Calculated properties

Task: estimate the r²SCAN+rVV10 with HSE06 band edges result for the ZnFe₂O₄(100) [Fd3̄m]/Ga₂O₃(100) [C2/m] heterointerface.
Answer: valence band offset (ZnFe₂O₄ relative to Ga₂O₃) 0.668 eV and conduction band offset (ZnFe₂O₄ relative to Ga₂O₃) -0.612 eV

Task: estimate the r²SCAN+rVV10 result for Ti₂N(210) [P4₂/mnm] on HfMo₂(111) [Fd3̄m].
Answer: ideal work of separation (W_sep) 4.56 J/m2, shortest interatomic distance across the interface 2.14 angstrom and V_CPD -0.613 eV

Task: estimate the r²SCAN+rVV10 result for In(001) [I4/mmm] on Zr₂Se(100) [Pnnm].
Answer: ideal work of separation (W_sep) 1.53 J/m2, shortest interatomic distance across the interface 2.97 angstrom and V_CPD 0.0744 eV

Q: What does r²SCAN+rVV10 give for Pb(111) on VC(001) (rock salt structure)?
A: The separation work is 0.980 J/m2, the min(W_sep, 2γ_metal) is 0.931 J/m2, the equilibrium contact angle is 0 ° and the interfacial separation is 2.65 angstrom.

Q: What does HSE06+SOC give for the junction between InGaP (50% In) and InAlP (50% In), pseudomorphic on GaAs(001)?
A: The conduction band offset (In₀.₅Al₀.₅P relative to In₀.₅Ga₀.₅P) is -0.0130 eV, the valence band offset (In₀.₅Ga₀.₅P relative to In₀.₅Al₀.₅P) is 0.272 eV, the computed bandgap of In₀.₅Ga₀.₅P is 1.94 eV and the computed bandgap of In₀.₅Al₀.₅P is 2.20 eV.

Task: estimate the r²SCAN with HSE06 band edges result for a Hf/GaP(001) stack (remark: this method failed a lab check: a barrier's change between two contacts on one III–V crystal; this method failed a lab check: a barrier's change between two nitrides or other such compounds on Si or Ge).
Answer: Schottky barrier height for electrons 1.17 eV and Schottky barrier height for holes 1.06 eV

Task: estimate the r²SCAN+rVV10 result for Ta₂GaC(0001) [P6₃/mmc] on Ba₂OTe(001) [P4/nmm].
Answer: shortest interatomic distance across the interface 2.88 angstrom and dipole-induced potential shift at the interface 3.09 eV

Task: estimate the r2SCAN result for lutetium nickel borocarbide [I4/mmm].
Answer: shear modulus G 84 GPa and Young's modulus E 221 GPa

Task: estimate the r²SCAN+rVV10 result for InP(110) [F4̄3m] on Li₃NbO₄(110) [I4̄3m].
Answer: ideal work of separation (W_sep) 0.556 J/m2, shortest interatomic distance across the interface 2.23 angstrom and dipole-induced potential shift at the interface 1.01 eV

Q: What does r²SCAN+rVV10 give for Pca21 CoAsS(010) on Cmc21 SrBi2Ta2O9(100)?
A: The shortest interatomic distance across the interface is 2.04 angstrom and the dipole-induced potential shift at the interface is -0.468 eV.

Task: estimate the r²SCAN+rVV10 result for Cmcm CsCuO(110) on P4/nmm NaMgAs(001), fit 2.
Answer: ideal work of separation (W_sep) 0.329 J/m2, shortest interatomic distance across the interface 2.27 angstrom and dipole-induced potential shift at the interface -1.58 eV

Task: estimate the r²SCAN+rVV10 result for the Ag(111)/Ti-terminated orthorhombic perovskite-structured CaTiO₃(010) interface (remark: this method failed a lab check: a work of adhesion's change between two substrates).
Answer: separation work 0.850 J/m2, min(W_sep, 2γ_metal) 0.853 J/m2 and equilibrium contact angle 108 °

Q: What does r²SCAN+rVV10 give for Ag(100) [Fm3̄m] on Pd₇Se₂(101̄) [P2₁/c], coincidence cell 2?
A: The ideal work of separation (W_sep) is 2.34 J/m2, the shortest interatomic distance across the interface is 2.55 angstrom and the V_CPD is -0.773 eV.

Q: What does r²SCAN+rVV10 with HSE06 band edges give for Fe₂O₃(011̄2) [R3̄c] with a WC(112̄0) [P6̄m2] overlayer (remark: this method failed a lab check: a barrier's change between two metals on one substrate)?
A: The Schottky barrier height for electrons is 1.05 eV and the Schottky barrier height for holes is 2.40 eV.

Q: What does r²SCAN+rVV10 give for Yb(110) [Fm3̄m] on PtSi(101) [Pnma], coincidence cell 2?
A: The ideal work of separation (W_sep) is 3.08 J/m2, the shortest interatomic distance across the interface is 2.82 angstrom and the V_CPD is -2.24 eV.

Task: estimate the r2SCAN result for the (100) surface of Ba2Ir3O9 [I23].
Answer: WF 3.14 eV